DFT results

Task: estimate the optB86b-vdW+SOC result for MnPd5 [Cmmm].
Answer: magnetic moment per atom 0.8 μB/atom

Q: What does MACE-MPA-0 (machine-learned potential) give for LaPtGe3 [I4mm, #107] (+1.5% strain applied along the [001] axis)?
A: The lowest optical-branch frequency at the BZ center (negative for an imaginary mode) is 69.57 cm-1.

Q: What does DFT (PBEsol) give for Mg2Cu6B [Fm-3m]?
A: The bulk modulus is 123 GPa.

Task: estimate the DFT (PBEsol) result for Ga2Al2N3P [Cmm2, #35] (+0.5% (001) biaxial strain).
Answer: E(ε) − E(0) 0.412 meV/atom and mean in-plane normal stress in the tension-positive convention 1.062 GPa

Q: What does HSEsol give for Ta2Ru [I4/mmm, #139] (remark: without LO-TO splitting)?
A: The ω_max(Γ) is 217 cm-1.

Task: estimate the DFT (PBEsol) result for ZnSe [R3m, #160] (+2% (0001) biaxial strain).
Answer: lowest optical-branch frequency at the BZ center (negative for an imaginary mode) 43.15 cm-1

Q: What does HISS give for Cd6HfO8 [Fm-3m, #225] (with the lattice vectors of Ca6HfO8)?
A: The calculated bandgap is 2.3 eV.

Task: estimate the DFT (PBEsol) result for wolframite-type InNbO4.
Answer: lowest optical-branch frequency at the BZ center (negative for an imaginary mode) 115.1 cm-1, isotropic average of the lattice thermal conductivity tensor at 300 K 8.939 W m⁻¹ K⁻¹ and Tr(κL)/3 at 300 K with zero isotopic mass variance 8.945 W m⁻¹ K⁻¹